Formula, Space group, System, Theory, Remark, Result, experiment
Sc4Ru3Si, "P4/mmm, tetragonal", "(110) facet, film 11.4 angstroms in thickness", DFT-PBEsol, -, density of states within about 0.2 eV of the Fermi energy 0.619 states/eV per atom, -
Fe4Co, "P-3m1, trigonal", "(10-10) facet, film 4.2 angstroms in thickness", DFT-PBEsol, doubtful, density of states within about 0.2 eV of the Fermi energy 1.389 states/eV per atom; near-EF spin polarization -8.43 %; max. atomic spin moment ms 2.767 Bohr magnetons, -
L12 Ni3Fe, Pm-3m, -, DFT (LDA), -, density of states within about 0.4 eV of the Fermi energy 1.032 states/eV per atom; near-EF spin polarization -55.62 %; max. atomic spin moment ms 2.765 Bohr magnetons, "ordered moment = 3.1 μB (single crystal, for Fe, 300 K, atomically ordered, neutron scattering)"
CuSn2, Pnma, "(100) surface, 10.7 Å film", SG4, doubtful: it includes the strain energy of another functional's geometry, surface energy per unit area 0.77 J/m^2, -
PtPd4InGe, P4/mmm, "Ag substituting for Pt, 1 in 4", DFT-HSE06, -, substitutional energy 0.16 eV, -
K2NaZnF6, -, "(110) film, about 9 Å thick, with Br for the outermost F", DFT-PBEsol, -, density of states within about 0.2 eV of the Fermi energy 0.070 states/eV per atom, -
Mn8Al7As, I4/mmm, close pair, HISS, doubtful: it includes the strain energy of another functional's geometry, pairwise interaction energy ΔE_int (positive = repulsive) -0.396 eV, -
Lu2NbVO8, I-4m2, -, HSE06+BSE, -, 589 nm reflectivity 12.65 %; optical constant n at 589 nm 2.104, -
W6S8TeSe3, "Cm, monoclinic", -, rev-vdW-DF2, -, computed band gap 0.76 eV, -
Sc2SbBi, Pbcm, "(010) surface, 10.8 Å film", PET-OMat-S (machine-learned potential), -, surface energy per unit area 0.71 J/m^2, -
HfZr2TiO8, P-42m, "neutral Li interstitial, 24-atom cell", DFT-r2SCAN, -, computed largest energy gap near the Fermi level 3.289 eV; computed E_gap (HOMO-LUMO) 0.000 eV, -
V7Ru, "I4/mmm, tetragonal", "(100) facet, film 10.5 angstroms in thickness", DFT-r2SCAN, -, average nearest-neighbor distance ⟨dNN⟩ 2.499 angstrom; distance between the top and bottom atomic planes of the slab 8.404 angstrom; smallest interatomic separation 2.444 angstrom, -